- MnFePtCo (space group Imm2): MS-PBEl total magnetic moment per atom 0.00 μ_B/atom
- CaCo2P2 (space group I4/mmm): PBEsol+SOC total magnetic moment per atom 0.21 μ_B/atom
- Mg4CoCu3 (space group P4/mmm): HSE06 total magnetic moment per atom 0.22 μ_B/atom
- HfTiRhAg3 (space group P4mm): v2-sregTM total magnetic moment per atom 0.10 μ_B/atom
- BaMn2PAs (space group I4mm): LDA total magnetic moment per atom 0.55 μ_B/atom
- MnFe8Pt2Pd (space group Amm2): r2SCAN+rVV10 (remark: not the ground state) total magnetic moment per atom 2.41 μ_B/atom
- GdHgGa (space group P6_3/mmc), under uniaxial strain of -1% in the [1-100] direction: PBEsol total magnetic moment per atom 2.46 μ_B/atom
- Ca6CrSO7 (space group F-43m): r2SCAN total magnetic moment per atom 0.13 μ_B/atom
- Mo6Co7 (space group R-3m): v2-sregTM total magnetic moment per atom 0.28 μ_B/atom
- alpha-Fe, spin spiral with a rotation angle of 120°: AM05 total magnetic moment per atom 0.00 μ_B/atom [measured: Fe (Im-3m): saturation moment per atom = 2.2 μB (bulk)]
- MgNi5 (space group P-62m): PBEsol total magnetic moment per atom 0.32 μ_B/atom
- Na2Mn3Cl8 (space group R-3m), spins 120° order: r2SCAN total magnetic moment per atom 0.00 μ_B/atom
- VHf2NbO8 (space group Cmm2): optB88-vdW total magnetic moment per atom 0.17 μ_B/atom
- VSn2S3Te2Se (space group Cm), cell parameters taken from TaSn2S3Te2Se: r2SCAN+rVV10 total magnetic moment per atom 0.11 μ_B/atom
- TaCo2 (space group Fd-3m), -3% uniaxial strain along [111]: r2SCAN total magnetic moment per atom 0.96 μ_B/atom
- Cd4MnPd5 (space group P4/mmm), spins alternating (100) planes: PBEsol total magnetic moment per atom 0.00 μ_B/atom